First-principles data

At the r2SCAN level, hexagonal Ba3CrN3 (space group P6_3/m) (face: (0 0 1)) shows a minimum surface energy among terminations of the (001) plane of 0.51 J/m^2 and an electron work function ϕ of the (001) facet in its energetically favoured termination of 2.36 eV.
At the r2SCAN level, LaHf2N3 (space group P-3m1) (face: (0 0 1)) shows a minimum surface energy among terminations of the (001) plane of 1.69 J/m^2 and an electron work function ϕ of the (001) facet in its energetically favoured termination of 3.12 eV.
According to r2SCAN+rVV10, kesterite Ag2ZnSnS4 (face: (0 0 1)) has a minimum surface energy among terminations of the (001) plane of 0.58 J/m^2 and an electron work function ϕ of the (001) facet in its energetically favoured termination of 6.17 eV.
According to r2SCAN+rVV10, orthorhombic Cs2Pt2In (space group Immm) (face: (0 0 1)) has a minimum surface energy among terminations of the (001) plane of 0.20 J/m^2.
At the r2SCAN level, tetragonal Pt2Si3 (space group P-4m2) (face: (0 0 1), element: Pt) shows a minimum surface energy among terminations of the (001) plane of 0.70 J/m^2, an electron work function ϕ of the (001) facet in its energetically favoured termination of 4.71 eV and a fraction of the (001) surface made up of platinum when viewed from the top of 45 %.
At the r2SCAN level, hexagonal SrPtSb (space group P-6m2) (face: (0 0 1)) shows a minimum surface energy among terminations of the (001) plane of 0.93 J/m^2.
According to r2SCAN, hexagonal RuIr (space group P-6m2) (face: (0 0 1)) has a minimum surface energy among terminations of the (001) plane of 2.30 J/m^2 and an electron work function ϕ of the (001) facet in its energetically favoured termination of 5.46 eV.
At the r2SCAN+rVV10 level, AlAs (face: (0 0 1)) shows a minimum surface energy among terminations of the (001) plane of 1.33 J/m^2.
At the r2SCAN level, rhombohedral Sr2Zr3N5 (space group R-3m) (face: (0 0 1)) shows a minimum surface energy among terminations of the (001) plane of 1.24 J/m^2 and an electron work function ϕ of the (001) facet in its energetically favoured termination of 3.20 eV.
At the r2SCAN+rVV10 level, tetragonal Bi2O2S (space group I4/mmm) (face: (0 0 1)) shows a minimum surface energy among terminations of the (001) plane of 0.64 J/m^2.
According to r2SCAN, rhombohedral Ba9Pd6O2 (space group R-3) (face: (0 0 1)) has a minimum surface energy among terminations of the (001) plane of 0.33 J/m^2 and an electron work function ϕ of the (001) facet in its energetically favoured termination of 2.33 eV.
According to r2SCAN+rVV10, tetragonal Pb2TeF2 (space group I4/mmm) (face: (0 0 1)) has a minimum surface energy among terminations of the (001) plane of 0.49 J/m^2.